Simulation summary

Crystal	Space group	System	lab value	Method	Remark	Result
NaTeAsO$_5$	P-1, No. 2	-	-	MACE-MPA-0 (machine-learned potential)	-	enthalpy of formation -1.50 eV/atom
MgTi	P4/nmm, No. 129	(101) surface plane, film thickness 13.7 Å	-	DFT-HSE06	-	average DOS within approximately ±0.2 eV of the Fermi level 0.361 states/eV per atom
Na$_2$ScO$_6$I	R-3, No. 148	(11-20) surface plane, film thickness 11.0 Å	-	DFT-r2SCAN	-	EA 5.07 eV
TlSnBr$_3$	Cmcm, No. 63	chlorine-for-bromine substitution (Cl$_{Br}$) (4-fold site), 1 out of 18	-	r²SCAN+rVV10	-	substitution energy -0.31 eV
Nb	-	(001)-oriented film, thickness ≈ 14 Å, Ti substituted for the outermost Nb	-	DFT (LDA)	-	total magnetic moment per atom 0.22 Bohr magnetons per atom
Ag$_5$Pb$_2$O$_6$	P-31m, No. 162	-	-	DFT-r2SCAN	-	average DOS within approximately ±0.4 eV of the Fermi level 0.103 states/eV per atom
Hf$_6$CoP$_2$	P31m, No. 157	niobium-for-hafnium substitution (Nb$_{Hf}$) (14-fold site), 1 out of 18	-	DFT-r2SCAN	-	unit-cell parameter a 7.266 Å; unit-cell edge length c 3.485 Å; average nearest-neighbor distance at the 2-coordinate dopant site 2.475 Å; relative variation of the volume per atom -0.716 %
Ga$_3$Al$_2$As$_5$	I-4m2, No. 119	-	Al0.40Ga0.60As (alloy, F-43m): band gap = 1.92 eV (film, 296 K, band-edge photoluminescence peak energy, composition by AES)	DFT (LDA)	-	calculated largest energy gap near the Fermi level 0.854 eV; calculated E$_{LUMO}$ − E$_{HOMO}$ 0.854 eV
ZnTe	F-43m	Nb substituting for Zn, 1 in 16	undoped ZnTe (cubic, F-43m): band gap = 2.28 eV (300 K, direct)	M05-2X	doubtful: the k-mesh, or the interpolation on it, may be too coarse	calculated largest energy gap near the Fermi level 1.766 eV; calculated E$_{LUMO}$ − E$_{HOMO}$ 1.766 eV
W$_2$S$_3$Te	C2/m, No. 12	freestanding sheet, 2 layers thick	-	HSE06+D3(BJ)	-	calculated minimum direct band gap 2.018 eV; m$_h$* (harmonic average over directions) 0.680 m_0
Mg$_3$Au$_2$In	P4/mmm, No. 123	(101) surface plane, film thickness 12.5 Å	-	DFT-HSE06	-	calculated band gap E$_g$ 0.00 eV
Ta4Mo	-	(001) film, about 8 Å thick ({100} on the underlying cubic axes), with V for the outermost Ta	-	DFT-PBEsol	-	calculated band gap E$_g$ 0.00 eV
TaMoS$_2$Se$_2$	P2/m, No. 10	freestanding sheet, 2 layers thick	-	HSE06+D3(BJ)	-	average DOS within approximately ±0.2 eV of the Fermi level 0.288 states/eV per atom
CuF$_3$	C2/m, No. 12	-	-	HSE06+D3	-	average spacing between neighboring layers 4.569 Å
In$_5$GaAs$_3$Sb$_3$	Cm, No. 8	neutral vacancy on the indium sublattice (V$_{In}$) (site 1 of 5), 36-atom supercell, elemental reference states	-	DFT-PBEsol	doubtful	formation energy 2.09 eV
YAg$_2$Al$_2$	Cmme, No. 67	-	-	AM05	-	average DOS within approximately ±0.4 eV of the Fermi level 0.508 states/eV per atom